Simulation summary

We ran r2SCAN on orthorhombic V2FeRu (Pmma) (periodic 4/4 multilayer) (remark: doubtful) and found that its magnetic moment is 0.36 μ_B/atom.